Calculated properties

Crystal & Space group & Method & Bulk elastic modulus [GPa] \\
\hline
ScIr₃Al₂ & P4/mmm, #123 & PBEsol & 222 \\
TaNb5C6 & P-6 & PET-OMAD-S (machine-learned potential) & 263 \\
Tl₂PdF₃Br & Amm2, #38 & PBEsol & 22 \\
K₃H₃Br₂ClI₃ & P1, #1 & PBEsol & 6 \\
V₂Os & P3̄m1, #164 & HSE06 & 298 \\
Hf₂TiSiC₄ & P3m1, #156 & SevenNet-l3i5 (machine-learned potential) & 151 \\
AgCuAl₄ & P4/mmm, #123 & HSE06 & 93 \\
CoGa₂Al₆ & P6̄2m, #189 & PBEsol & 89 \\
Cs2Li2SSe & P4mm & PET-MAD-S 1.6 (machine-learned potential) & 22 \\
InGaAt₆ & C2, #5 & HSE06+D3(BJ) & 18 \\
AuAg₂In & P4/mmm, #123 & PET-OMAD-S (machine-learned potential) & 100 \\
Ga2B2AsPSb2 & C2 & PET-OMat-S+D3(BJ) (machine-learned potential) & 85 \\
NbW₃ & P4/mmm, #123 & LDA & 300 \\
Na2In2SeTe3 & C2 & r2SCAN & 22 \\
Pt2CuAl & Pmmm & PET-OMAD-S (machine-learned potential) & 202 \\
RbAgAlF₆ & C2, #5 & PBEsol & 31 \\
LiBeAs & P6₃mc, #186 & PBEsol & 74 \\
TaNbPd₂ & P4mm, #99 & PBEsol & 216 \\
Ba₂Ag₂AsP & P6̄m2, #187 & PBEsol & 56 \\
Al₃Co₂ & P3̄m1, #164 & AM05 & 148 \\
Sr₆AgN & C2/m, #12 & PET-MAD-S 1.6 (machine-learned potential) & 17 \\
Al₂In & C2/m, #12 & PBEsol & 59 \\
Ca₂Nb₂O₇ & Cmc2₁, #36 & SevenNet-0 (machine-learned potential) & 96 \\
AuCuGa₂O₄ & P6̄m2, #187 & MACE-MPA-0 (machine-learned potential) & 127 \\